Computed values

DFT (PBEsol) gives MgLa2SiO6 (space group I4/m) (+2.4% biaxial strain in the (001) plane, other dimensions held) a static permittivity of 32.4. r2SCAN meta-GGA predicts that InB4PSb4 (space group I-4) has a static permittivity of 14.4. DFT (PBEsol) predicts that BaSiF6 (space group Fm-3m) has a static permittivity of 4.8. r2SCAN meta-GGA gives Cu2ZnSiS4 (space group Pmn2_1) (+0.75% biaxial strain in the (001) plane) a static permittivity of 8.9. DFT (PBEsol) gives Nb2O5 (space group C2/m) (+2% uniaxial strain along [001]) a static permittivity of 29.0. Experimentally, unstrained Nb2O5 (amorphous) has a static permittivity of 40. r2SCAN meta-GGA gives Li6S2Se (space group I4/mmm) (+1.5% biaxial strain in the (001) plane) a static permittivity of 7.7. r2SCAN meta-GGA gives CaZrSiGeO7 (space group P1) a static permittivity of 10.7. DFT (PBEsol) predicts that Ba2AlAsO6 (space group Fm-3m) (remark: doubtful) has a static permittivity of 25.1.